Calculated properties

r²SCAN run on NbF in P3₁ finished: formation energy = -1.95 eV/atom
r²SCAN run on CoNi in Pmma finished: shear modulus of elasticity = 95 GPa, Young's modulus of elasticity = 250 GPa [experiment: CoNi (fcc, Fm-3m): shear modulus 69.6 GPa, Young's modulus 183.4 GPa (tensile test)]
r2SCAN+U run on CoGa₂O₅ in C2/m finished: V/N = 10.0 Å^3/atom
r2SCAN+U run on Ru2VO5 in Pm finished: formation energy = -1.39 eV/atom